{"compound": "bcc Fe", "measured": "density = 7897 kg/m³ (293 K, pure), cohesive energy = 418 kJ/mol, or 4.33 eV per atom (heat of atomization)", "method": "r2SCAN", "density [g/cm³]": 7.88, "energy above competing phases [meV/atom]": 0, "cohesive energy [eV/atom]": 4.66, "states at Fermi level [per eV per atom]": 0.73}
{"compound": "lanthanum thorium telluride (La2ThTe3)", "space_group": "Immm, #71", "method": "r²SCAN+rVV10", "density [g/cm³]": 7.54, "energy above competing phases [meV/atom]": 45, "cohesive energy [eV/atom]": 5.34, "states at Fermi level [per eV per atom]": 0.76}
{"compound": "potassium nickel arsenide (KNi2As2)", "space_group": "I4/mmm, #139", "method": "r2SCAN", "density [g/cm³]": 5.06, "cohesive energy [eV/atom]": 3.62, "states at Fermi level [per eV per atom]": 0.53}
{"compound": "Cu2HfTe3", "space_group": "C2/m", "method": "r²SCAN+rVV10", "density [g/cm³]": 7.78, "energy above competing phases [meV/atom]": -24, "cohesive energy [eV/atom]": 4.29}
{"compound": "LiBeSi3N5", "space_group": "P2_1, #4", "method": "r2SCAN", "density [g/cm³]": 3.14, "energy above competing phases [meV/atom]": 37, "cohesive energy [eV/atom]": 5.65}
{"compound": "α-ZnP2O6", "space_group": "C2/c, #15", "measured": "ZnP2O6 (amorphous): density = 2.88 g/cm³ (melt-quenched glass)", "method": "r2SCAN", "density [g/cm³]": 3.63, "energy above competing phases [meV/atom]": -37, "cohesive energy [eV/atom]": 5.03}
{"compound": "baddeleyite-type NbON", "method": "r²SCAN+rVV10", "density [g/cm³]": 6.39, "energy above competing phases [meV/atom]": -77, "cohesive energy [eV/atom]": 6.86}
{"compound": "intermetallic Ba3NiRh", "space_group": "R3m, #160", "method": "r²SCAN+rVV10", "density [g/cm³]": 4.91, "cohesive energy [eV/atom]": 3.58, "states at Fermi level [per eV per atom]": 0.29}